PBEsol+DMFT run on CoPt2Cu (space group P4/mmm) finished: theoretical band gap = 0.00 eV
DFT-PBEsol run on HfFeRhAl, slab model of the (110) surface, ≈9 Å thick, Al → Ga substitution at the outermost Al sites finished: theoretical band gap = 0.00 eV
DFT-HSE06 run on Nb2In5, slab model of the (100) surface, ≈10 Å thick, In → Ga substitution at the outermost In sites finished: theoretical band gap = 0.00 eV
DFT-HSE06 run on (1 0 0) TbRh2Ge2 surface (space group #139), slab thickness = 6.1 Å finished: theoretical band gap = 0.00 eV
N12-SX run on NaBeP (space group P4/nmm), (100) surface, 7.5 Å film finished: theoretical band gap = 1.97 eV
DFT-r2SCAN run on (1 1 0) TaAu5 surface (space group #12), slab thickness = 11.1 Å finished: theoretical band gap = 0.00 eV
DFT (LDA) run on Y3NiSn5 (space group P-62m) finished: theoretical band gap = 0.00 eV
DFT-HSE06 run on VRu2Zn (space group #71) finished: theoretical band gap = 0.00 eV
DFT-HSE06 run on RbGa2F7 (space group #65) finished: theoretical band gap = 6.33 eV
HISS run on rock salt strontium monosulfide (space group #225) finished: theoretical band gap = 3.90 eV [experimental value: band gap 4.3 eV (rock salt, indirect)]
DFT-r2SCAN run on CoPTe (space group #198) finished: theoretical band gap = 0.62 eV
DFT-PBEsol run on SrAl2Te4 (space group #97) finished: theoretical band gap = 1.29 eV
DFT-PBEsol run on Ti3VC2P2 (space group #156) finished: theoretical band gap = 0.00 eV
DFT-HSE06 run on (0 1 0) TiGeN2O surface (space group #9), slab thickness = 12.0 Å finished: theoretical band gap = 3.16 eV
HISS run on (0 0 1) Co2Pt2Ni5 surface (space group #12), slab thickness = 10.8 Å finished: theoretical band gap = 0.00 eV
DFT-HSE06 run on (11-20) Zr2TaMoC4 surface (space group #160), slab thickness = 4.8 Å finished: theoretical band gap = 0.00 eV